DFT results

one-shot HSE06 on r2SCAN+rVV10 orbitals and geometries gives a free-standing (10-10) film of 6 cation layers cut from wurtzite (P63mc) ZnO (2×1 cell, bare, doped with 1 Ga for Zn and 1 N for O per 34 Å² cell, dopants in the second cation layer) (remark: not checked against measurements; the k-mesh can miss a band edge) an IP (surface near the dopants) of 6.64 eV, an IE (face away from the dopants) of 6.80 eV, an EA (surface nearest the dopants) of 4.35 eV, an electron affinity of the far surface of 4.52 eV and a calculated VBM–CBM gap (counting any surface states) of 2.3 eV. one-shot HSE06 on r2SCAN+rVV10 orbitals and geometries gives a free-standing (011) film of 8 cation layers cut from polar orthorhombic (Pca21) Hf0.5Zr0.5O2 (polar axis c, Hf and Zr in alternate planes, at -1.5% biaxial strain, bare) (remark: this method missed its lab check; it may have no barrier to the lower form; only metastable; the k-mesh can miss a band edge) an ionisation energy from the bulk band edge (polarisation's positive face) of 6.03 eV and an ionization energy (IE) from the bulk VBM at the face with negative polarization charge of 8.07 eV. r2SCAN+rVV10 gives the 6-cation-layer unsupported (101) slab of anatase TiO2 (space group I41/amd) (2×1 cell, bare, 2 Al on Ti sites and 1 O vacancy per 39 Å² cell, dopants in the outermost cation layer) (remark: not checked against measurements; the k-mesh can miss a band edge) an IP (surface near the dopants) of 7.20 eV, an IE (face away from the dopants) of 7.71 eV, an EA (surface nearest the dopants) of 4.57 eV, an electron affinity of the far surface of 5.08 eV and a calculated VBM–CBM gap (counting any surface states) of 2.6 eV. r2SCAN+rVV10 gives a free-standing (210) film of 8 cation layers cut from antipolar orthorhombic (Pbca) ZrO2 (indexed on a 10.1 × 5.3 × 5.1 Å cell, with 6 H2O taken up on each face per 74 Å² cell) (remark: not checked against measurements; sensitive to the arrangement of H; the k-mesh can miss a band edge) a VBM depth below the mean vacuum level of the two faces of 6.39 eV, an electron affinity averaged over both surfaces of 1.97 eV and a calculated VBM–CBM gap (counting any surface states) of 4.4 eV. r2SCAN+rVV10 predicts that a (100) slab in vacuum with 6 cation layers cleaved from bulk α-PbO2-type GeO2 (space group Pbcn) (Miller indices referred to a 4.3 × 5.3 × 4.8 Å cell, 3 H2O adsorbed per 25 Å² surface cell on each side) (remark: the same calculation in HSE06 missed its lab check; some molecules are loosely bound and turn easily; sensitive to the arrangement of H; the k-mesh can miss a band edge) has a bulk-referenced ionization potential on the side with the higher vacuum level of 7.36 eV and an IP (bulk VBM, lower-vacuum-level side) of 7.27 eV. HSE06 on r2SCAN+rVV10 geometries predicts that a free-standing (0001) film of 4 cation layers cut from hexagonal (P-3m1) La2O3 (indexed on a 3.9 × 3.9 × 6.1 Å cell, at -2% biaxial strain, bare) (remark: not checked against measurements; the k-mesh can miss a band edge) has a VBM depth below the mean vacuum level of the two faces of 6.70 eV, an electron affinity averaged over both surfaces of 1.07 eV and a calculated VBM–CBM gap (counting any surface states) of 5.6 eV. r2SCAN+rVV10 predicts that an unsupported (010) nanosheet comprising 2 cationic layers of orthorhombic Pca21-HfO2 (polar axis along c, 2 O per surface replaced by 2 F each, per 26 Å² cell) (remark: not checked against measurements; it may have no barrier to the lower form; only metastable; the k-mesh can miss a band edge) has a VBM depth below the mean vacuum level of the two faces of 10.48 eV, an electron affinity averaged over both surfaces of 4.35 eV and a calculated VBM–CBM gap (counting any surface states) of 6.1 eV. one-shot HSE06 on r2SCAN+rVV10 orbitals and geometries gives a substrate-free Hf0.5Zr0.5O2 film 6 cation layers thick, cut parallel to the (001) plane of the monoclinic P21/c crystal (Hf/Zr alternating planes, 2×1 cell, bare surfaces, 1 Be_Hf and 1 V_O per 53 Å² cell, dopants in the central layers) (remark: not checked against measurements; the k-mesh can miss a band edge) an ionisation energy at the face with the higher vacuum level before doping of 8.91 eV, an E_vac − E_VBM at the face with the lower vacuum level before doping of 8.11 eV, an electron affinity of the surface that had the higher vacuum level before doping of 3.64 eV, an electron affinity at the face with the lower vacuum level before doping of 2.85 eV and a calculated VBM–CBM gap (counting any surface states) of 5.3 eV. one-shot HSE06 on r2SCAN+rVV10 orbitals and geometries predicts that a substrate-free ZrO2 film 6 cation layers thick, cut parallel to the (001) plane of the monoclinic P21/c crystal (dopants in the second cation layer: 2 Al for Zr and 1 O vacancy in a bare 2×1 cell of 54 Å²) (remark: not checked against measurements; the k-mesh can miss a band edge) has an IP (surface near the dopants) of 8.87 eV, an IE (face away from the dopants) of 8.38 eV, an EA (surface nearest the dopants) of 3.76 eV, an electron affinity of the far surface of 3.27 eV and a calculated VBM–CBM gap (counting any surface states) of 5.1 eV. r2SCAN+rVV10 gives an isolated ZnO(0001) slab of 7 cation planes built from the P6_3mc wurtzite phase (2×2 slab, 2 OH⁻ on the positive face and 2 H⁺ on the negative face, 1 Be on the Zn sublattice of the middle layers per 36 Å² cell) (remark: not checked against measurements; sensitive to the arrangement of H; the k-mesh can miss a band edge) an ionization energy at the positive polar face of 4.27 eV, a VBM depth below the vacuum level of the negative polar face of 4.49 eV, a P+ surface electron affinity of 3.12 eV, an electron affinity χ of the negatively poled surface of 3.34 eV and a calculated VBM–CBM gap (counting any surface states) of 1.1 eV. one-shot HSE06 on r2SCAN+rVV10 orbitals and geometries gives an isolated AlN(10-10) slab of 6 cation planes built from the P6_3mc wurtzite phase (1 La_Al in a bare 3×2 cell of 92 Å², dopants in the innermost layers) (remark: not checked against measurements; the k-mesh can miss a band edge) an ionization energy (IE) on the side with the higher vacuum energy of 6.35 eV, a surface ionization potential on the side where the vacuum level lies lower of 6.24 eV, an electron affinity χ on the side with the higher vacuum level of 2.55 eV, an electron affinity Eea of the termination with the lower vacuum energy of 2.44 eV and a calculated VBM–CBM gap (counting any surface states) of 3.8 eV. r2SCAN+rVV10 gives a slab model of the antipolar orthorhombic Pbca HfO2 (001) surface (free-standing, 6 cation layers) (hkl with respect to a = 10.0 Å, b = 5.2 Å, c = 5.0 Å, bare surfaces, 1 Ti on Hf sites per 52 Å² supercell, dopants at the film centre) (remark: not checked against measurements; the k-mesh can miss a band edge) an ionization energy (IE) on the side with the higher vacuum energy of 7.08 eV, a surface ionization potential on the side where the vacuum level lies lower of 6.88 eV, an electron affinity χ on the side with the higher vacuum level of 4.36 eV, an electron affinity Eea of the termination with the lower vacuum energy of 4.16 eV and a calculated VBM–CBM gap (counting any surface states) of 2.7 eV.